First-principles data

We ran r²SCAN with spin–orbit coupling on AlCs₃H₆ (space group Fm3̄m) and found that its SOC-induced valence-band spin splitting is 0.00 meV, its VB spin-splitting coefficient α is 0.00 eV Å, its spin-orbit-induced spin splitting in the conduction band is 0.00 meV and its SOC-induced spin-splitting parameter α (conduction band) is 0.00 eV Å.
When Sn₄Cu₃ (space group R3̄m) is calculated with r²SCAN, the ε″ (interband, 3 eV) is 8.7 and the ε″ (interband, 5 eV) is 5.7.
We ran r²SCAN on BaSr4Ca4 (space group I4/mmm) (remark: metallic, and in good metals electrons carry most of the heat) and found that its ratio of bulk to shear moduli (K/G) is 1.87, its vl is 3.14 km s⁻¹, its speed of sound (transverse waves) is 1.75 km s⁻¹, its average speed of sound is 1.95 km s⁻¹, its θD is 156 K and its κph,min is 0.27 W/(m·K).
When Ce7O12 (space group R-3) is calculated with r²SCAN+U, the PDOS(EF) of cerium 5d orbitals per eV per atom of Ce is 0.034, the PDOS(EF) of cerium 4f orbitals per eV per atom of Ce is 3.61 and the PDOS(EF) of oxygen 2p orbitals per eV per atom of O is 0.027.
When CaMnAl9 (space group P63/mmc) is calculated with r²SCAN, the bulk modulus B is 75 GPa.
We ran r²SCAN on Mn₃Rb₆Br₁₄ (space group P3) and found that its T_Curie is 13 K, its molecular-field ordering temperature is 17 K, its paramagnetic Curie–Weiss temperature is 14 K, its magnon band width is 4.6 meV, its magnon stiffness is 17 meV Å² and its exchange stiffness constant is 0.11 pJ/m.
When K3Pu2O7 (space group Cmc21) is calculated with r²SCAN+U, the volume is 16.6 Å3/atom.
When Zn₅Ag (space group Amm2) is calculated with r²SCAN, the average Ag Bader charge is -0.32 e and the average Zn Bader charge is 0.06 e.
When UMn₂Na₃Se₆ (space group C2/m) is calculated with HSE, the calculated band gap Eg is 1.23 eV.
We ran r²SCAN+rVV10 on C₂₈H₃₄N₄O₄ (space group P1̄) and found that its number of 2p electrons per nitrogen atom in filled states is 3.3 and its normalized first moment of the occupied N 2p projected density of states about the VBM is -3.95 eV.
We ran r²SCAN+rVV10 on Tb₅Sb₃ (space group P6₃/mcm) and found that its average Tb Bader charge is 1.14 e and its average Sb Bader charge is -1.89 e.
When Ga₄In₅Cd (space group P4/mmm) is calculated with r²SCAN, the ΔEf is 0.09 eV per atom.